Calculated properties

SiMe3(NEt2) adsorbed on bare Mo(110), coverage 0.89 per nm², intact; r²SCAN+rVV10 (remark: this method missed its lab check); E_ads (negative for stable adsorption) -1.18 eV
the reaction BHOC(CF3)(CHC(CF3)(O))* → BOC(CF3)(CHC(CF3)(O))* + H* on Ir(211); harmonic transition-state theory on RPBE//rev-vdW-DF2; log10 of the forward rate constant in s⁻¹ at 200 °C 10.5; log10 of the forward rate constant in s⁻¹ at 300 °C 11.1; log10 of the forward rate constant in s⁻¹ at 400 °C 11.4; lg(k_rev/s⁻¹) at 300 °C, site-normalised, unit coverages 2.1
bare (0001) face of ruthenium, reaction Ru(tmm)(CO)3 → Ru(tmm)(CO)2* + CO* (Ru(tmm)(CO)3 = tricarbonyl(trimethylenemethane)ruthenium) at a full inhibitor layer of trichloro(propyl)silane (bound by Si(nPr)Cl3 → SiC3H7Cl* + 2 Cl*; 1.3 per nm²), less one molecule per cell,, 1.57 nm² cell; r²SCAN+rVV10 (remark: not checked against measurements; the inhibitors move aside, over an unknown barrier); transition-state energy referenced to the reactants at infinite separation -3.82 eV; change in transition-state energy on inhibition, inhibited minus uninhibited, most favourable site on each surface 0.11 eV; energy change of reaction from isolated reactants to adsorbed products -3.94 eV
amorphous InGaZnO4 generated with a cooling rate of 3 K/ps, O atom (bonded to 2 In and 1 Zn at 1.95 to 2.10 Å), defect-free, quenched sample 8; r²SCAN with semicore states (remark: such values missed their lab check; a learned potential made the glass; the sign means little, as η is near 1); electric quadrupole coupling constant C_Q of the O-17 nucleus 2.95 MHz
third transition state in the aqueous cleavage of the Si-N bond of Si(NHSiH3)2(NH2)-NH2 (a cluster model of silicon nitride) by F⁻, 3 further explicit waters, etchant at 1 mol/L, associative path; at this point: Si-N breaks; ωB97M-V/SMD//B3LYP-D4; Wiberg bond index of the Si–N bond to the leaving group 0.14; intrinsic atomic orbital partial charge on the central silicon atom 1.81 e; charge of the departing N atom in the intrinsic atomic orbital basis -0.84 e
SiF2/Ge(100) adsorption system, bare p(2×2) substrate with buckled dimers, coverage 0.78 per nm², intact; ωB97M-V//r²SCAN+rVV10 (remark: the same calculation in r2SCAN+rVV10 missed its lab check); E_ads (negative for stable adsorption) -1.52 eV
aqueous conversion of [NbO(H3SiO4)(OH)3(H2O)]⁻ (distorted octahedral, singlet, ligand bound by 1 O, protonated at O ×3) to [NbO(H2SiO4)(OH)2(H2O)]⁻ (octahedral, singlet, ligand bound by 2 O, protonated at O ×2), balanced by liquid water; ligand, in any protonation state: silicate; PBE0-D3(BJ)/SMD//B3LYP-D4 with no outer waters (remark: not checked against measurements); ΔG°(25 °C) 13.0 kJ mol⁻¹
rutile SnO2(110) fluorinated to a coverage of 9.3 F atoms/nm², reaction Sn(HCOO)* + 3 F* → Sn vacancy + SnF3(HCOO)(g) at a top Sn atom (originally bonded to 5 O and 1 F), 1.29 nm² cell; RPBE//r²SCAN+rVV10 (remark: not checked against measurements; a state may be metastable; sensitive to the slab's thickness); energy required for desorption of the etch product 2.08 eV
amorphous In-Ga-Zn-O (In:Ga:Zn = 1:1:2), O atom (bonded to 2 In and 2 Zn; 2.96 Å from the defect) at an O vacancy holding two H (charge +2; as one H on metal and a hydroxyl; the missing O was bonded to 1 In, 1 Ga and 2 Zn; nearest metals In at 2.0 Å, Zn at 2.2 Å, Zn at 2.4 Å, Ga at 2.6 Å and Zn at 3.5 Å); r2SCAN (remark: not checked against measurements; a learned potential made the glass; includes a lasting rearrangement of the glass; without the cell's charged background, about 0.2 eV higher per unit of positive charge; with the core hole its sign may differ); O 1s binding energy shift in the initial-state approximation, relative to the O mean in the pristine film 0.57 eV; change in the atom's initial-state O 1s binding energy on introducing the defect 0.12 eV
PtSi (Pnma), Co(Pt) center; RPBE + defect scattering theory (remark: not checked against measurements; the crystal distorts easily, so it may depend on the cell; spin-orbit coupling would change it); orientationally averaged specific residual resistivity (dilute limit) 1.25 μΩ cm per at.%
HfSb2 (P4/nmm), r2SCAN structure; HSE06; G/A (ballistic) across (001) 0.192 ×10¹⁵ S/m²; G/A (ballistic) across (100) 0.485 ×10¹⁵ S/m²; G/A (ballistic) across (110) 0.436 ×10¹⁵ S/m²; G/A (ballistic) across (101) 0.446 ×10¹⁵ S/m²; G/A (ballistic) across (111) 0.422 ×10¹⁵ S/m²
wurtzite BeO (P63mc), vacancy of Be, charge -2, atom: Be with 4 O at 1.55 to 1.69 Å, 2.6 Å from the defect; PBEsol ΔSCF on r²SCAN geometries (remark: such values missed their lab check, which had only other elements); Be 1s core-level shift relative to the perfect crystal -1.56 eV
Hf0.5Zr0.5O2, tetragonal, S.G. P42/nmc, 6.25% of cation sites occupied by Ce, clamped to the polar phase's (001) plane at -3% biaxial strain, in its own lowest orientation, one quasi-random Hf15Zr15Ce2O64 cell; PBEsol (remark: the same calculation in r2SCAN+rVV10 missed its lab check); one third of the trace of the static dielectric tensor at fixed strain 46.2; through-thickness static dielectric constant κ at constant strain, for a film with its fourfold axis along the normal 19.9; minimum principal value of the static relative permittivity tensor at fixed strain 19.9; middle principal static relative permittivity at fixed strain 51.4; maximum principal static dielectric constant, strain-clamped 67.4
the Σ5 (210)[001] symmetric tilt grain boundary in rock-salt MgO; r2SCAN (remark: not checked against measurements); work of separation (W_sep) 2.12 J/m2
isolated Rh adatom on the clean (010) surface of NiSi (space group Pnma, shortest axis b); r²SCAN+rVV10 (remark: this method missed its lab check on metal adatoms; the thin slab distorts; the surface is metastable, as it has a lower form); Eb of the adatom relative to the free atom (negative = bound) -6.846 eV
Al/Ir-terminated IrAl(110) with adsorbed CH3NH; rev-vdW-DF2; net atoms-in-molecules (AIM) charge of the adsorbate -0.58 e; Δφ on adsorption at 1.02 nm² per adsorbate -0.56 eV; maximum harmonic vibrational wavenumber of the adsorbate 3357 1/cm
the gas-phase silylation ScBr3 + Si2H6 → Sc(SiH3)Br2 + SiH3Br; ωB97X-D3(BJ); distance between the Sc and Br atoms of the reacting bond in the first reactant 2.41 Å; Mayer bond order of the reacting Sc-Br bond in the first reactant 1.12; Sc Hirshfeld charge (first reactant) 0.59 e; d(Si–Si) of the reacting bond in the second reactant 2.33 Å; bond order (Mayer) of the second reactant's Si-Si bond involved in the reaction 0.95; Si Hirshfeld charge (reaction site, second reactant) 0.2 e
Se vacancy with added N near the interface of amorphous HfO2 on monolayer WSe2, 1.6 Å into the monolayer WSe2 from interface 1; r²SCAN+rVV10 (remark: one site in one model; shallow levels aren't counted); stable defect charge at EF = EV of 1L-WSe2 0.00 e; thermodynamically stable charge state q at EF = Ec of monolayer WSe2 -1 e
bare (111) face of copper, reaction Hf(OtBu)4 → C16H35HfO4* + H* (by C-H scission; Hf(OtBu)4 = tetrakis(tert-butoxo)hafnium) at a full inhibitor layer of 3-hexyne (bound by hexyne → C6H9* + ½ H2; 2.7 per nm²), 1.48 nm² cell, gas at 10 Pa; transition-state theory on optB88-vdW//r²SCAN+rVV10 (remark: not checked against measurements; the inhibitors move aside, over an unknown barrier; with estimated vibrations); Arrhenius activation energy at 250 °C, relative to the adsorbed state 2.42 eV; log10(k/s⁻¹) from the adsorbed state at 250 °C -11.7; log10(k_−1/s⁻¹) for the reverse step at 250 °C 4.6; log10 of the reactive sticking probability at 250 °C -20.3
α-cristobalite SiO2(101) surface with 4.9 single silanol groups per nm², band of the twist of SiH2 bonded to I and O (mixed with the rock of SiH2 bonded to I and O; one mode per cell) at the reacting site before the step O-SiH2I* + H2O → O-SiH2(OH)* + HI (earlier: SiH2I2 binds at O-H and loses I as HI), 1.6 nm² cell; r²SCAN+rVV10 (remark: such values missed their lab check in r2SCAN+rVV10); ν̃_harm 735 1/cm; harmonic wavenumber after deuteration (H → D) 546 1/cm
N dangling bond (backed by two Si) near the interface of nitrided SiO2 on Si0.75Ge0.25(110) strained to Si, 0.3 Å into the amorphous SiO2 from interface 2, total charge +1, reaction: N-H + H in a bond of the channel → bare N + H2; HSE06 (remark: one path at one site in one model; the atom ends bonded to another, not bare; a route with other bond changes is lower; not checked against measurements); reverse activation energy 1.80 eV
sinoite (Si2ON2), Bi(Si) center; r2SCAN; no. of unpaired e⁻ (charge +1) 0.0; no. of unpaired e⁻ (charge 0) 1; no. of unpaired e⁻ (charge -1) 0.0; no. of unpaired e⁻ (charge -4) 1; Bi site-projected magnetic moment inside the PAW augmentation sphere, defect charge -4 0.52 Bohr magnetons
dissociation of adsorbed CH3NCH into adsorbed CH3N and CH on the Si-terminated CoSi2(111) surface precovered with 13.5 silicon atoms per nm², 1.12 nm² cell; r²SCAN+rVV10//rev-vdW-DF2 (remark: the same calculation in rev-vdW-DF2 missed its lab check on clean surfaces' barriers; the surface itself rearranges); forward barrier Ea,fwd, referenced to the adsorbed reactant 1.26 eV; ETS − E(separately adsorbed products) 2.34 eV; change in transition-state energy from the clean surface, with both energies relative to the gas -0.37 eV
isolated neutral C–Ba atom pair, lowest electronic state found, positive if the Ba end is positive; scalar-relativistic r²SCAN; net electric dipole at a pair distance of 0.45 Å 4.04 D; net electric dipole at a pair distance of 0.5 Å 3.30 D; net electric dipole at a pair distance of 0.6 Å 1.66 D; net electric dipole at a pair distance of 0.7 Å -1.46 D; net electric dipole at a pair distance of 0.8 Å 0.19 D; net electric dipole at a pair distance of 0.9 Å 1.85 D